First-principles data

* half-Heusler BiRhTi: r2SCAN mean longitudinal polar phonon 31 meV
* BiTeO₄ (Cc), holes: HSE06 with spin–orbit coupling highest power factor over relaxation time (300 K) 16 ×10¹⁰ W/(m K² s), highest power factor over relaxation time (600 K) 21 ×10¹⁰ W/(m K² s), highest power factor over relaxation time (900 K) 24 ×10¹⁰ W/(m K² s)